When a neutral Ga vacancy (6-fold site) in MgZnGa4O8 (R3m) (56-atom cell, from the pure elements) is calculated with hybrid DFT (HSE06) (remark: doubtful: it includes the strain energy of another functional's geometry), the ΔEf is 10.1 eV.

When neutral Co on the Ag site (next to 6 Ag, 3 Co and 3 Cu) in rhombohedral Co2Ag2Cu (R3m) (pure-element reservoirs, 35-atom supercell) is calculated with PET-OMat-S (machine-learned potential), the ΔEf is 0.0 eV.

When a neutral Ti vacancy in TiNb2N3 (P-6m2) (48-atom cell, from the pure elements) is calculated with DFT (PBEsol), the ΔEf is 3.4 eV.

When a neutral Cs vacancy (6-fold site) in orthorhombic Cs2AgCuO4 (Amm2) (pure-element reservoirs, 32-atom supercell) is calculated with DFT (PBEsol), the ΔEf is 3.8 eV.

When a neutral Al vacancy (site 4 of 6) in monoclinic NiAgCu2Al6 (Cm) (pure-element reservoirs, 30-atom supercell) is calculated with hybrid DFT (HSE06) (remark: doubtful: it includes the strain energy of another functional's geometry), the ΔEf is 0.8 eV.

When neutral interstitial Y in monoclinic Y2CuSe (P21/m) (pure-element reservoirs, 32-atom supercell) is calculated with r2SCAN+SOC (remark: doubtful: it includes the strain energy of another functional's geometry), the ΔEf is 3.7 eV.

We ran SevenNet-0 (machine-learned potential) on a neutral O vacancy (site 1 of 5) in orthorhombic Ca4Bi6O13 (Amm2) (pure-element reservoirs, 46-atom supercell) and found that its ΔEf is 2.2 eV.

When neutral Ir on the Hf site in hexagonal HfIr3B4 (P63/m) (pure-element reservoirs, 32-atom supercell) is calculated with DFT (PBEsol), the ΔEf is 4.2 eV.

We ran BEEF-vdW on a neutral Si vacancy in YOs2Si2 (I4/mmm) (25-atom cell, from the pure elements) (remark: doubtful: it includes the strain energy of another functional's geometry) and found that its ΔEf is 4.2 eV.

We ran hybrid DFT (HSE06) on a neutral O vacancy (next to 3 Ga and 1 Sc) in monoclinic Sc2Ga2GeO8 (C2/m) (pure-element reservoirs, 26-atom supercell) and found that its ΔEf is 5.0 eV.

We ran DFT (PBEsol) on neutral P on the Mn site in tetragonal MnNi5P (P4/mmm) (pure-element reservoirs, 28-atom supercell) and found that its ΔEf is -0.9 eV.

When a neutral Co vacancy in TaCoAl2 (P4/mmm) (32-atom cell, from the pure elements) is calculated with DFT (r2SCAN), the ΔEf is 0.9 eV.

We ran hybrid DFT (HSE06) on a neutral Si vacancy in V2MoSi (Ama2) (32-atom cell, from the pure elements) (remark: doubtful: it includes the strain energy of another functional's geometry) and found that its ΔEf is 5.9 eV.

When a neutral Te vacancy in tetragonal Hg4S2SeTe (I-42m) (pure-element reservoirs, 32-atom supercell) is calculated with TM (remark: doubtful: it includes the strain energy of another functional's geometry), the ΔEf is 1.2 eV.

When a neutral Ni vacancy in tetragonal YNiB4 (I4/mmm) (pure-element reservoirs, 24-atom supercell) is calculated with DFT (LDA) (remark: doubtful: it includes the strain energy of another functional's geometry), the ΔEf is 3.1 eV.

We ran DFT (PBEsol) on neutral Ru on the Ti site in tetragonal TiRuIrSn (I-4m2) (pure-element reservoirs, 32-atom supercell) and found that its ΔEf is 2.7 eV.

We ran MACE-MPA-0 (machine-learned potential) on neutral interstitial O in rhombohedral SrInB2O6 (R-3) (pure-element reservoirs, 40-atom supercell) and found that its ΔEf is 0.7 eV.

We ran optPBE-vdW on a neutral Pt vacancy (9-fold site) in LaPt3Sb (I4mm) (25-atom cell, from the pure elements) (remark: doubtful: it includes the strain energy of another functional's geometry) and found that its ΔEf is 1.4 eV.

When a neutral Ti vacancy in monoclinic TiMnO4 (P2/c) (pure-element reservoirs, 24-atom supercell) is calculated with DFT (r2SCAN) (remark: not the ground state), the ΔEf is 13.9 eV.

We ran rVV10 on neutral interstitial Bi in cubic Zr6BiSb (Pm-3) (pure-element reservoirs, 32-atom supercell) (remark: doubtful: it includes the strain energy of another functional's geometry) and found that its ΔEf is 3.7 eV.

We ran DFT (r2SCAN) on a neutral Se vacancy (site 1 of 3) in Sc5TeSe5 (P-1) (33-atom cell, from the pure elements) and found that its ΔEf is 4.6 eV.

When a neutral Pd vacancy in monoclinic CsPdTe (C2/m) (pure-element reservoirs, 36-atom supercell) is calculated with SevenNet-l3i5 (machine-learned potential), the ΔEf is 0.6 eV.

When a neutral As-on-Sb antisite in InAl4As4Sb (R3m) (40-atom cell, from the pure elements) is calculated with DFT (r2SCAN), the ΔEf is -0.9 eV.

When a neutral N vacancy in cubic Ti3TaN (Pm-3m) (pure-element reservoirs, 40-atom supercell) is calculated with PET-OMat-S (machine-learned potential), the ΔEf is 4.2 eV.

When neutral vanadium on the Ir site (next to 8 Ir, 2 Rh and 2 V) in tetragonal VIr6Rh (P4/mmm) (pure-element reservoirs, 32-atom supercell) is calculated with DFT (r2SCAN), the ΔEf is -1.1 eV.

We ran hybrid DFT (HSE06) on a neutral As vacancy (next to 3 Al, 1 As and 1 In) in InAlAs2 (Amm2) (48-atom cell, from the pure elements) (remark: doubtful: it includes the strain energy of another functional's geometry) and found that its ΔEf is 0.8 eV.

When a neutral Pd vacancy (site 4 of 5) in tetragonal ZrPd14Bi (P4/mmm) (pure-element reservoirs, 32-atom supercell) is calculated with hybrid DFT (HSE06) (remark: doubtful: it includes the strain energy of another functional's geometry), the ΔEf is 1.0 eV.

We ran rVV10 on a neutral Cl vacancy (site 2 of 3) in CaMnCl6 (C2) (32-atom cell, from the pure elements) and found that its ΔEf is 1.3 eV.

When neutral In on the As site in tetragonal ordered InAs0.25Sb0.75 (I-42m) (pure-element reservoirs, 32-atom supercell) is calculated with PET-OMat-S+D3(BJ) (machine-learned potential), the ΔEf is 1.6 eV.

When a neutral O vacancy (10-fold site) in rhombohedral SrPuO4 (R-3m) (pure-element reservoirs, 24-atom supercell) is calculated with N12 (remark: doubtful: it includes the strain energy of another functional's geometry), the ΔEf is -0.4 eV.

When neutral interstitial Pb in orthorhombic Pb4CdS5 (Immm) (pure-element reservoirs, 30-atom supercell) is calculated with DFT (LDA) (remark: doubtful: it includes the strain energy of another functional's geometry), the ΔEf is 1.1 eV.

When a neutral Ge vacancy (site 3 of 6) in monoclinic Ge6STe5 (Pm) (pure-element reservoirs, 24-atom supercell) is calculated with MACE-MPA-0 (machine-learned potential), the ΔEf is 0.5 eV.